First-principles data

Q: What does r²SCAN+rVV10//rev-vdW-DF2 give for the dissociation step *Rh(CH₂CHCH₂)(CO)₂ → *Rh(CO)₂ + *CH₂CHCH₂ on the (100) facet of Rh (remark: the same calculation in rev-vdW-DF2 missed its lab check; it probably has a faster way to split)?
A: The barrier height from the adsorbed reactant to the transition state is 0.31 eV and the transition-state energy relative to the gas-phase reactant is -4.05 eV.

Task: estimate the r²SCAN+rVV10//rev-vdW-DF2 result for the cleavage of CH₃CH(CH₃)OH* into CH₃CH(CH₃)O* and H* on the (0001) face of ruthenium predosed with 3.1 Me-amd per square nanometre (1.59 nm² cell, Me-amd: N,N'-dimethylacetamidinate) (remark: the same calculation in rev-vdW-DF2 missed its lab check on clean surfaces' barriers).
Answer: barrier height from the adsorbed reactant to the transition state 0.59 eV and transition-state energy relative to the gas-phase reactant 0.13 eV

Task: estimate the rev-vdW-DF2 result for the elementary step MoO₂I₂* → MoO₂I* + I* on H-covered Mo(110) with 10.7 preadsorbed H atoms per nm² (simulation cell of 1.12 nm² in the surface plane) (remark: this method missed its lab check on clean surfaces' barriers; it may split as it lands).
Answer: barrier height from the adsorbed reactant to the transition state 0.10 eV

Q: What does r²SCAN+rVV10//rev-vdW-DF2 give for the dissociation step *HCOOH → *HCO + *OH on the (100) facet of Ir (remark: the same calculation in rev-vdW-DF2 missed its lab check)?
A: The barrier height from the adsorbed reactant to the transition state is 0.19 eV and the transition-state energy relative to the gas-phase reactant is -0.86 eV.

Task: estimate the r²SCAN+rVV10//rev-vdW-DF2 result for acetylacetonate dissociation into CH₃C(O)CHC(CH₂)O and H on the Al/Ru-terminated (110) surface of RuAl (acac: acetylacetonate) (remark: the same calculation in rev-vdW-DF2 missed its lab check; the slab's lower magnetic state isn't used).
Answer: barrier height from the adsorbed reactant to the transition state 0.30 eV

Task: estimate the rev-vdW-DF2 result for the step Al(CH₃CH(CH₂)CH₃)3* ⟶ Al(CH₃CH(CH₂)CH₃)2* + CH₃CH(CH₂)CH₃* over Al/Ni-terminated NiAl(110) bearing 6.1 × 10¹⁴ Cl atoms cm⁻² (simulation cell of 1.64 nm² in the surface plane) (remark: this method missed its lab check on clean surfaces' barriers; the layer rearranges into a higher form than its reference, and a lower one may exist; an adsorbed state may be short-lived; it may split as it lands; the saddle has no imaginary mode on a rigid slab; the search may have missed a lower arrangement of the layer; the saddle is mainly another motion than the bond's breaking).
Answer: barrier height from the adsorbed reactant to the transition state 0.31 eV

Q: What does r²SCAN+rVV10//rev-vdW-DF2 give for the reaction Cu(CF3C(O)CC(CF3)O)(vtms)* → Cu(vtms)* + CF3C(O)CC(CF3)O* on Al/Cu-terminated η2-CuAl(001) (axes b < c < a) (vtms: vinyltrimethylsilane, SiC5H12) (remark: the same calculation in rev-vdW-DF2 missed its lab check)?
A: The barrier height from the adsorbed reactant to the transition state is 0.13 eV.

Q: What does optB88-vdW//rev-vdW-DF2 give for the reaction Al(N(CH3)2)(Cp)* → Al(Cp)* + N(CH3)2* on Al/Cu-terminated θ-CuAl2(101) (remark: the same calculation in rev-vdW-DF2 missed its lab check)?
A: The barrier height from the adsorbed reactant to the transition state is 0.44 eV.

Task: estimate the r²SCAN+rVV10//rev-vdW-DF2 result for SiH₃N(CH₃)₂* dissociation to N(CH₃)₂* and SiH₃* on the Si-terminated Mo₃Si(110) surface at a precoverage of 17.7 Mo nm⁻² (simulation cell of 1.35 nm² in the surface plane) (remark: the same calculation in rev-vdW-DF2 missed its lab check on clean surfaces' barriers; it may split as it lands; further bonds break past the saddle).
Answer: barrier height from the adsorbed reactant to the transition state 0.18 eV

Q: What does r²SCAN+rVV10//rev-vdW-DF2 give for the reaction EtCpH* → (EtCp)* + H* on Ni/Si-terminated NiSi(111) precovered with 1.9 (EtCp) per nm² (1.54 nm² cell, EtCpH: 1-ethylcyclopentadiene) (remark: the same calculation in rev-vdW-DF2 missed its lab check on clean surfaces' barriers)?
A: The barrier height from the adsorbed reactant to the transition state is 0.67 eV and the E_TS − E(separately adsorbed products) is 1.26 eV.

Q: What does r²SCAN+rVV10//rev-vdW-DF2 give for H₂* → 2 H* on the (111) facet of CoSi₂, Si-terminated and precovered with 9.9 Cl per nm² (simulation cell of 1.12 nm² in the surface plane) (remark: the same calculation in rev-vdW-DF2 missed its lab check on clean surfaces' barriers; the surface itself rearranges; the layer rearranges into a lower form than its reference; the layer has a lower arrangement that the search missed; the barrier may be too high, as the path starts above the reactants' lowest state; counts from the reactant's rearranged layer; the top may be too high, as its layer is in a higher form than the reactant's; may include a further rebuilding of the surface; DFT didn't follow the whole path)?
A: The barrier height from the adsorbed reactant to the transition state is 1.63 eV.